[DFT (PBE)] Co [Fm-3m], (001) surface, 10.4 Å film: E_vac − E_F = 4.64 eV [experiment: Co (fcc, Fm-3m): work function = 5 eV]
[DFT (PBEsol)] Pd2LiBi(110) surface [Fm-3m, no. 225], 4.6 Å film: E_vac − E_F = 3.73 eV
[DFT (PBE)] Rh2SiGe(010) surface [Pmc21, no. 26], 12.9 Å film: E_vac − E_F = 4.29 eV
[DFT (LDA)] PbBi(001) surface [Fm-3m, no. 225], 6.4 Å film: E_vac − E_F = 4.54 eV